| Crystal | Space group | System | Functional | Remark | Quadrupole coupling eQVzz/h of ⁶⁷Zn [MHz] | Net spin on the atom (in its Voronoi cell) [electrons] |
|---|---|---|---|---|---|---|
| zincite (ZnO) | - | Ag_{Zn}–V_{O} complex, charge 0, spin 1/2, about Cs symmetry, nucleus: Zn with 3 O at 1.94 to 1.95 Å, 2.77 Å from the atom with the most spin, mean of 2 alike | DD-PBE0 on HSE06 geometries | this charge is never the stable one | 34.5 | 0.137 |
| InGaZnO4 | P2/m | Hf on In's site next to Zn on Ga's site, Ga and Zn ordered in rows, charge +1, spin 1/2, on the In site with 6 O at a mean 2.19 Å, about Cs symmetry, nucleus: Zn with 4 O at 1.96 to 1.99 Å, part of the defect, 2.64 Å from the atom with the most spin | r2SCAN on HSE06 geometries | - | 4.76 | 0.013 |
| alpha-Al2O3 | - | F_{O}–Zn_{Al} complex, charge -1, spin 1/2, about C1 symmetry, nucleus: Zn with 3 O at 1.93 to 2.24 Å and 1 F at 2.06 Å, part of the defect and with the most spin | r2SCAN on HSE06 geometries | this charge is never the stable one | 19.8 | 0.227 |
| wurtzite AlN | P6_3mc | Zn_{Al}–Zn_{Al} complex, charge 0, spin 1, about Cs symmetry, nucleus: Zn with 4 N at 1.94 to 2.30 Å, part of the defect, 1.98 Å from the atom with the most spin | DD-PBE0 on HSE06 geometries | sensitive to the k-mesh | 59.4 | 0.049 |
| diamond (C) | - | Zn_{C} defect, charge +1, spin 3/2, about Td symmetry, nucleus: Zn with 4 C at 1.82 Å, part of the defect, 1.82 Å from the atom with the most spin | r2SCAN on HSE06 geometries | - | 0.00 | 0.324 |
| rutile GeO2 | P4_2/mnm | Zn_{Ge} defect, charge +1, spin 3/2, about C2h symmetry, nucleus: Zn with 6 O at 1.95 to 2.06 Å, part of the defect, 2.06 Å from the atom with the most spin | r2SCAN on HSE06 geometries | - | -12.9 | 0.177 |
| wurtzite GaN | P63mc | Mg on Ga's site next to Zn on Ga's site, charge -1, spin 1/2, about C1 symmetry, nucleus: Zn with 4 N at 1.99 to 2.06 Å, part of the defect, 2.06 Å from the atom with the most spin | DD-PBE0 on HSE06 geometries | - | 27.4 | 0.044 |